Within optB88-vdW//r2SCAN+rVV10, the reaction O-H* + Hf(NMe2)4 → O-Hf(NMe2)3* + HNMe2 (Hf(NMe2)4 = tetrakis(dimethylamido)hafnium) at a full inhibitor layer of acetylacetone (enol) (bound by Hacac + OH* → C5H7O2* + H2O; 3.6 per nm²), less one molecule per cell, on amorphous Al₂O₃ with 7.2 OH/nm² (1.11 nm² supercell) (remark: not checked against measurements; an unconfirmed saddle; one patch of a glass that a learned potential made; the slab has a lower form) is found to have a transition-state energy relative to the separated reactants of 0.35 eV and an activation energy from the adsorbed state of 1.42 eV.
Within optB88-vdW//r2SCAN+rVV10, the reaction MoO2(acac)2 → MoO(acac)2* + O* (MoO2(acac)2 = bis(acetylacetonato)dioxomolybdenum) at a full inhibitor layer of acetylacetone (enol) (bound by Hacac → C5H7O2* + ½ H2; 3.3 per nm²) on Mo(110) (clean surface) (1.54 nm² supercell) (remark: not checked against measurements; from a constrained structure, not a true saddle; the inhibitors move aside, over an unknown barrier; the top may be a constrained point on the way into the layer) is found to have a transition-state energy relative to the separated reactants of 0.15 eV and a change in transition-state energy on inhibition, inhibited minus uninhibited, most favourable site on each surface of 5.82 eV.
The reaction Si-H + H2S → Si-SH + H2 of one molecule with one Si-H bond in hydrogenated amorphous silicon carbonitride (SiCN:H) with 39% H (modelled as Si36N22C28H54) (at one 1.5 Å bond picked as typical, with the attacked Si bonded to 1 H, 1 N and 2 C, and the leaving H to 1 Si) was studied in rev-vdW-DF2 on r2SCAN+rVV10 geometries (remark: barely checked against measurements; the glass is a bond-switching model; probably about 0.2 eV too low, to judge by coupled cluster on molecules), where its transition-state energy relative to the gas-phase molecule and pristine glass equals 1.63 eV and its activation energy relative to the molecule's lowest-energy state next to the bond equals 2.09 eV.
Within rev-vdW-DF2//r2SCAN+rVV10, the reaction HfCp(NMe2)3 → C11H22HfN3* + H* (by C-H scission; HfCp(NMe2)3 = (cyclopentadienyl)tris(dimethylamido)hafnium) at a full inhibitor layer of butanal (bound by butanal → C4H7O* + ½ H2; 3.8 per nm²), less one molecule per cell, on Ru(0001) (clean surface) (1.57 nm² supercell) (remark: not checked against measurements) is found to have a transition-state energy relative to the separated reactants of -0.24 eV, an activation energy from the adsorbed state of 0.50 eV, a change in transition-state energy on inhibition, inhibited minus uninhibited, most favourable site on each surface of 2.09 eV and an energy change of reaction from isolated reactants to adsorbed products of -0.72 eV.
The reaction O-H* + HfCp(NMe2)3 → O-Hf(C5H5)(NMe2)2* + HNMe2 (HfCp(NMe2)3 = (cyclopentadienyl)tris(dimethylamido)hafnium) at a full inhibitor layer of methanesulfonic acid (bound by MeSO3H + OH* → CH3SO3* + H2O; 4.2 per nm²) on amorphous HfO2 with 6.7 OH per nm² (1.19 nm² cell) was studied in rev-vdW-DF2//r2SCAN+rVV10 (remark: not checked against measurements; a higher saddle may lie on the way; an unconfirmed saddle; one patch of a glass that a learned potential made), where its transition-state energy relative to the separated reactants equals 2.32 eV, its activation energy from the adsorbed state equals 3.00 eV and its change in transition-state energy on inhibition, inhibited minus uninhibited, most favourable site on each surface equals 3.72 eV.
Within rev-vdW-DF2//r2SCAN+rVV10, the reaction [C6H4N3]* + MoCl5 → Cl* + [C6H4N3]MoCl4* at a full inhibitor layer of benzotriazole (bound by benzotriazole → C6H4N3* + ½ H2; 5.0 per nm²) on bare TiN(100) (1.78 nm² cell) (remark: not checked against measurements; a structure isn't fully relaxed; from a constrained structure, not a true saddle) is found to have a transition-state energy relative to the separated reactants of 5.62 eV.
The reaction [C11H19O2]* + RuO4 → [C11H19O2]O2RuO2* at a full inhibitor layer of 2,2,6,6-tetramethyl-3,5-heptanedione (enol) (bound by Hthd + OH* → C11H19O2* + H2O; 1.4 per nm²), less one molecule per cell, on amorphous SiO₂ with 4.1 OH/nm² (1.45 nm² supercell) was studied in optB88-vdW//r2SCAN+rVV10 (remark: not checked against measurements; an unconfirmed saddle; one patch of a glass that a learned potential made; the slab has a lower form), where its transition-state energy relative to the separated reactants equals -0.21 eV and its activation energy from the adsorbed state equals 0.43 eV.
Within optB88-vdW//r2SCAN+rVV10, the reaction [C5H4N]* + Ru(EtCp)2 → EtCp* + [C5H4N]Ru(EtCp)* (Ru(EtCp)2 = bis(ethylcyclopentadienyl)ruthenium) at a full inhibitor layer of pyridine (bound by pyridine → C5H4N* + ½ H2; 4.7 per nm²) on W(110) (clean surface) (1.48 nm² supercell) (remark: not checked against measurements; from a constrained structure, not a true saddle) is found to have a transition-state energy relative to the separated reactants of 5.42 eV and an activation energy from the adsorbed state of 6.32 eV.
Within rev-vdW-DF2//r2SCAN+rVV10, the reaction N-H* + Hf(NO3)4 → N-Hf(NO3)3* + HNO3 on β-Si3N4(0001) with 6.0 OH and 6.0 NH per nm² (1.50 nm² cell) (remark: r2SCAN+rVV10 missed its lab check on barriers; other bonds change too; the slab has a lower form) is found to have a transition-state energy relative to the separated reactants of 0.59 eV.
Within rev-vdW-DF2//r2SCAN+rVV10, the reaction [C6H6N]* + HfCp(NMe2)3 → NMe2* + [C6H6N]Hf(C5H5)(NMe2)2 (HfCp(NMe2)3 = (cyclopentadienyl)tris(dimethylamido)hafnium) at a full inhibitor layer of aniline (bound by aniline → C6H6N* + ½ H2; 5.4 per nm²), less one molecule per cell, on bare Cu(111) (1.48 nm² cell) (remark: not checked against measurements; a higher saddle may lie on the way; a surface atom is drawn up, over an unknown barrier; an inhibitor lifts off the surface, over an unknown barrier; from a constrained structure, not a true saddle; the true top may be higher) is found to have a transition-state energy relative to the separated reactants of 2.26 eV and an activation energy from the adsorbed state of 2.81 eV.